DFT results

B3PN2 in Cmcm by r2SCAN+rVV10 (remark: doubtful: the cells may differ in a second way, such as a distortion that only some of them made, so their differences needn't come from the stated change) → hole mass (harmonic mean over directions) 0.313 m_e
Li₄AgBr₅ in R3m by DFT-PBEsol → hole mass (harmonic mean over directions) 1.113 m_e, shear modulus (Hill average) 5.41 GPa, Young's modulus (Hill average) 14.99 GPa, elastic constant C11 30.01 GPa, elastic constant C12 17.84 GPa
BeZnTe₂ in Pmc2₁ by DFT-r2SCAN → hole mass (harmonic mean over directions) 0.355 m_e
BiSbSSe₂ in C2/m by r2SCAN+D3(BJ) (remark: doubtful: the gap is so narrow that the bands may be inverted) → hole mass (harmonic mean over directions) 0.183 m_e
CsSbSTe in R3m by DFT-PBEsol → hole mass (harmonic mean over directions) 0.513 m_e, shear modulus (Hill average) 17.54 GPa, Young's modulus (Hill average) 44.81 GPa, elastic constant C11 56.13 GPa, elastic constant C12 18.76 GPa
Al₇P₂As₃Sb₂ in R3m by BLYP → hole mass (harmonic mean over directions) 0.290 m_e
MgGa₂Se₄ in P4̄2m by DFT-PBEsol (remark: doubtful) → hole mass (harmonic mean over directions) 0.804 m_e
CsIF₆ in R3̄m by DFT-PBEsol (remark: doubtful) → hole mass (harmonic mean over directions) 5.550 m_e
BaSrCl4 in P4/mmm, 1 + 1 superlattice by LDA+SOC (remark: doubtful) → hole mass (harmonic mean over directions) 1.225 m_e
Ag₂ZnGeS₄ in I4̄2m by rev-vdW-DF2 → hole mass (harmonic mean over directions) 0.207 m_e
Cu₂ZnSiO₄ in C2/m by r2SCAN+D3(BJ) (remark: doubtful) → hole mass (harmonic mean over directions) 2.125 m_e
MgSiF6 in Fm-3m by optB88-vdW (remark: doubtful) → hole mass (harmonic mean over directions) 2.922 m_e